Within HSE, a (11-20)-oriented slab of PdRbF6 (film thickness ~8 Å, plane indexed on the ordered lattice) is found to have a work function Φ of 10.06 eV.
A (11-20) slab of Pb4MgS2Se3 (R3m, No. 160) (6.2 Å thick) was studied in HISS+SOC (remark: doubtful: the cells may differ in a second way, such as a distortion that only some of them made, so their differences needn't come from the stated change), where its CBM depth below vacuum equals 4.23 eV.
Within r²SCAN+SOC, a neutral Y-on-Sn antisite in YPd5Sn (P4/mmm) (28-atom cell) is found to have a DOS within ~0.4 eV of EF of 0.251 states/eV per atom.
Within r²SCAN, CaMg4Sn3 (P4/mmm) is found to have a DOS within ~0.4 eV of EF of 0.191 states/eV per atom.
Within TPSS, BaMgY2O5 (Immm) (remark: doubtful: it includes the strain energy of another functional's geometry) is found to have an E_f of -3.25 eV/atom.
MoNb3Ta (P-1, No. 2) was studied in HISS+SOC, where its DOS within ~0.2 eV of EF equals 0.884 states/eV per atom.
Cd2HgSeTe2 (Cmc21) was studied in GGA-PBEsol, where its E_f equals -0.33 eV/atom.
Within HSE, Ni3C (R-3c) is found to have a DOS within ~0.4 eV of EF of 0.360 states/eV per atom.
Within r²SCAN+SOC, Au substituting for W in WGe2 (I4/mmm) (1 in 9) is found to have a DOS within ~0.4 eV of EF of 0.232 states/eV per atom.
A (010) slab of CuIr2Sr2Si3 (Amm2, No. 38) (10.5 Å thick) was studied in r²SCAN+SOC, where its DOS within ~0.2 eV of EF equals 0.536 states/eV per atom.
Within HSE, NiCdCs2F6 (Fm-3m, No. 225) (remark: not the ground state) is found to have an E_f of -2.59 eV/atom.
Within DFT-LDA, a two-dimensional (2D) nanosheet of BiSb3Te6 (Pm, No. 6) (1L) is found to have an electron effective mass of 0.09 mₑ.
The (11-20) surface of Hg2Zn2S3Te (P3m1) (6.1 Å film) was studied in HSE, where its calculated band gap Eg equals 2.20 eV.
Co4WNb (F-43m, No. 216) was studied in r²SCAN, where its mass per unit volume equals 11.21 g/cm3, its avg. NN distance rNN equals 2.513 Å, its average distance from Nb to its 16 nearest neighbors equals 2.818 Å and its average distance from W to its 16 nearest neighbors equals 2.818 Å.
Ni5Mg (Cmmm, No. 65) was studied in r²SCAN+rVV10, where its volume equals 11.2 Å^3/atom.
Within GGA-PBEsol, the neutral point defect Hf_Au in AuPd2Hf (P4/mmm, No. 123) (32-atom cell, μi = μi(pure element)) is found to have a defect formation energy of 0.48 eV.